First-principles data

[r²SCAN+D3(BJ)] CaC4Se4 in I41/amd: lowest optical phonon at the zone centre (negative if imaginary) = -35.37 cm⁻¹
[PET-OMat-S (machine-learned potential)] Au2Nb3 in I4/mmm, at 3 GPa: lowest optical phonon at the zone centre (negative if imaginary) = 77.96 cm⁻¹
[DFT-r2SCAN] FeSi-type MnSi: lowest optical phonon at the zone centre (negative if imaginary) = 193.8 cm⁻¹
[DFT-r2SCAN] Ca3SnF2 in Cmcm, +1.6% biaxial strain in the (001) plane, other dimensions held: lowest optical phonon at the zone centre (negative if imaginary) = 55.34 cm⁻¹
[DFT-PBEsol] CdAu2Al in P4/mmm: lowest optical phonon at the zone centre (negative if imaginary) = 52.57 cm⁻¹, resistivity from phonons at 300 K (in the basal plane) = 10.36 μΩ cm, resistivity from phonons at 300 K (along c) = 11.05 μΩ cm, electron-phonon coupling constant λ = 0.514, electrons' mean free path at 300 K = 11.73 nm
[SevenNet-l3i5 (machine-learned potential)] fluorite-type PtAl2 in Fm-3m, -1.2% uniaxial strain along [111]: lowest optical phonon at the zone centre (negative if imaginary) = 194.3 cm⁻¹
[DFT-PBEsol] CaY2SnO6 in R3, +4.5% biaxial strain in the (10-10) plane, other dimensions held: lowest optical phonon at the zone centre (negative if imaginary) = 120.6 cm⁻¹
[DFT-r2SCAN] NiPdAu2In8 in I4/mmm: lowest optical phonon at the zone centre (negative if imaginary) = 61.17 cm⁻¹
[DFT-PBEsol] ZnGa2GeN4 in I-42m, +1.5% biaxial strain in the (001) plane: lowest optical phonon at the zone centre (negative if imaginary) = 176.4 cm⁻¹, mean lattice thermal conductivity at 300 K = 74.37 W/(m K), lattice thermal conductivity across the c axis at 300 K = 72.93 W/(m K), lattice thermal conductivity along the c axis at 300 K = 77.24 W/(m K), mean lattice thermal conductivity at 300 K with a single isotope of each element = 81.50 W/(m K)
[DFT-r2SCAN] W5Ag in Cmmm, +2% biaxial strain in the (001) plane, other dimensions held: lowest optical phonon at the zone centre (negative if imaginary) = -51.44 cm⁻¹
[DFT-PBEsol] La2Fe2Al2C in C2/m, +0.8% biaxial strain in the (001) plane: lowest optical phonon at the zone centre (negative if imaginary) = 101.3 cm⁻¹
[DFT-PBEsol] Ta2ZrMoC4 in Pmmm: lowest optical phonon at the zone centre (negative if imaginary) = 108.7 cm⁻¹
[DFT-PBEsol] V3Ni2 in I4/mmm, -1% uniaxial strain along [001]: lowest optical phonon at the zone centre (negative if imaginary) = 116.5 cm⁻¹
[MACE-MPA-0 (machine-learned potential)] InGaAs2 in Cm: lowest optical phonon at the zone centre (negative if imaginary) = 45.55 cm⁻¹
[DFT (LDA)] In4P2BiSb in P3m1: lowest optical phonon at the zone centre (negative if imaginary) = 23.10 cm⁻¹
[PET-OMAD-S (machine-learned potential)] Cu2TeS in Cmc21: lowest optical phonon at the zone centre (negative if imaginary) = 43.21 cm⁻¹
[DFT-PBEsol] Ti2Se in P63/mmc, on the lattice of Ti2Te: lowest optical phonon at the zone centre (negative if imaginary) = 82.74 cm⁻¹
[DFT-PBEsol] PtAg5 in Cmmm: lowest optical phonon at the zone centre (negative if imaginary) = 98.68 cm⁻¹
[r²SCAN+rVV10] HfZr4Se10 in P-3m1: lowest optical phonon at the zone centre (negative if imaginary) = 13.63 cm⁻¹
[DFT-PBEsol] double perovskite Ba2ScNbO6 in Fm-3m, at 8 GPa: lowest optical phonon at the zone centre (negative if imaginary) = 73.23 cm⁻¹, mean lattice thermal conductivity at 300 K = 7.127 W/(m K), mean lattice thermal conductivity at 300 K with a single isotope of each element = 7.146 W/(m K)
[DFT (LDA)] Mg3SeTe2 in I-4m2: lowest optical phonon at the zone centre (negative if imaginary) = 45.99 cm⁻¹
[DFT-PBEsol] Fr2BaSrF6 in Fm-3m, +1% biaxial strain in the (111) plane: lowest optical phonon at the zone centre (negative if imaginary) = -70.35 cm⁻¹
[DFT-r2SCAN] Be3ZnSe4 in P-43m, at 10 GPa: lowest optical phonon at the zone centre (negative if imaginary) = 102.0 cm⁻¹
[DFT-PBEsol] PbNb2O6 in C2/m: lowest optical phonon at the zone centre (negative if imaginary) = 54.54 cm⁻¹, mean electronic relative permittivity = 5.252, long-wavelength refractive index (mean over directions) = 2.292; vs measured: PbNb2O6 (phase not stated): refractive index = 2.4 (at 671 nm, least principal value)
[DFT-r2SCAN] InN, +4.5% shear strain between [1-100] and [0001]: lowest optical phonon at the zone centre (negative if imaginary) = 86.82 cm⁻¹
[DFT-PBEsol] CaLuGaSi in Amm2: lowest optical phonon at the zone centre (negative if imaginary) = 102.3 cm⁻¹, electron-phonon coupling constant λ = 0.438, electrons' mean free path at 300 K = 3.760 nm
[SevenNet-l3i5 (machine-learned potential)] AgMn2GaTe4 in I-42m: lowest optical phonon at the zone centre (negative if imaginary) = 39.39 cm⁻¹
[DFT-r2SCAN] MgGaAlSeS2Te in P1, +1.6% biaxial strain in the (001) plane: lowest optical phonon at the zone centre (negative if imaginary) = 75.21 cm⁻¹, mean electronic relative permittivity = 5.346, long-wavelength refractive index (mean over directions) = 2.312
[DFT-r2SCAN] Mg2STe in R3m, +1.5% shear strain between [1-100] and [0001]: lowest optical phonon at the zone centre (negative if imaginary) = 30.68 cm⁻¹, mean electronic relative permittivity = 4.496, long-wavelength refractive index (mean over directions) = 2.120
[DFT-PBEsol] MgZrCo in Cmcm: lowest optical phonon at the zone centre (negative if imaginary) = 93.88 cm⁻¹
[DFT-r2SCAN] Zn2OSe in P3m1, at 1 GPa: lowest optical phonon at the zone centre (negative if imaginary) = 56.76 cm⁻¹
[DFT-PBEsol] MgPt2Al in I4/mmm: lowest optical phonon at the zone centre (negative if imaginary) = 73.19 cm⁻¹